Simulation summary

- Ge4SSe2Te [I-4m2]: PET-MAD-S 1.6 (machine-learned potential) (remark: without LO-TO splitting) highest optical phonon frequency at Γ 158 1/cm
- C4H12Br4FeP [F-43m], +2% biaxial strain in the (001) plane: HSE06+D3 calculated band gap 3.2 eV
- ScTiCu2Si2 [P2_1/m], on the lattice of ZrScCu2Si2: SG4 N(E) within ~0.4 eV of E_F 0.551 states/eV per atom
- Y2In4O9 [Cm], +1% biaxial strain in the (001) plane: DFT-PBEsol mean atomic volume 13 Å3/atom
- La3TiO4Cl5 [Pnma], -3% biaxial strain in the (100) plane, other dimensions held: DFT-PBEsol hole effective mass (harmonic mean over directions) 0.862 mₑ, E_strain 22.07 meV/atom, average in-plane stress (σ_xx + σ_yy)/2 (tensile > 0) -6.813 GPa
- CrIr4 [I4/m]: DFT (r2SCAN) calculated band gap 0.0 eV
- Cs2MnCl5Br [I4mm], spins up-up-down: DFT (r2SCAN) calculated band gap 1.3 eV
- TiVPb2S8 [P-3m1]: r2SCAN+D3(BJ) formation energy -0.7 eV/atom
- Au4AlGa [Pmc2_1]: DFT-PBEsol calculated band gap 0.0 eV
- Fe4CoPd2Ni [I4/mmm], -1.2% biaxial strain in the (001) plane: DFT (LDA) E_strain 2.752 meV/atom, average in-plane stress (σ_xx + σ_yy)/2 (tensile > 0) -3.110 GPa
- Y5Se7 [C2/m]: DFT (r2SCAN) first-shell ⟨d⟩ at the Se site 2.905 angstrom
- YSn2 [P6/mmm]: DFT (r2SCAN) calculated band gap 0.0 eV
- Os4Pt5 [I4/mmm]: DFT (r2SCAN) K_0 322 GPa
- wurtzite ZnO [P63mc], +2.4% biaxial strain in the (10-10) plane, other dimensions held: LDA (VWN) calculated band gap 0.6 eV [experimental value: unstrained ZnO (P63mc): band gap = 3.37 eV (300 K)]
- 9R-BaGeO3: DFT-PBEsol Debye temperature (elastic) 457.4 K
- CaNiAl4Ge2 [R-3m]: DFT (r2SCAN) mass density 3.867 g cm⁻³, mean nearest-neighbor separation 2.533 angstrom, length of lattice vector a 4.081 angstrom, c-axis lattice parameter 31.43 angstrom, avg. NN distance at the Ni site (8 neighbors) 2.455 angstrom
- CuPt2AgAl4 [Cmmm], on the lattice of CuPt2NiAl4: DFT (r2SCAN) mean nearest-neighbor separation 2.557 angstrom, avg. NN distance at the Ag site (8 neighbors) 2.643 angstrom
- CoAu4Mg3 [I4/mmm]: DFT (LDA) (remark: doubtful: it includes the strain energy of another functional's geometry) formation energy -0.4 eV/atom
- Mg6MnO8 [Fm-3m]: DFT-PBEsol minimum optical phonon frequency ω_min at the Γ point (imaginary modes negative) 213.9 1/cm
- CaMg2MnSe4 [Fmmm]: SCAN+rVV10 (remark: doubtful: it includes the strain energy of another functional's geometry) formation energy -1.5 eV/atom
- CuSiO3 [Pmma], -2.4% biaxial strain in the (001) plane, other dimensions held: HSE06+D3(BJ) (remark: not the ground state) maximum spin magnetic moment on a single atom 0.748 μ_B
- CaSrPBr [R3m]: DFT-PBEsol minimum optical phonon frequency ω_min at the Γ point (imaginary modes negative) 72.84 1/cm
- CH3Cl [Cmc2_1], at 6 GPa: HSE06+D3 length of lattice vector a 5.699 angstrom, b lattice parameter 4.577 angstrom, c-axis lattice parameter 6.866 angstrom, mass density 1.873 g cm⁻³, mean nearest-neighbor separation 1.218 angstrom, shortest C nearest-neighbour distance 1.081 angstrom
- Nb3Cr8Zn [P3m1]: HISS mean atomic volume 13 Å3/atom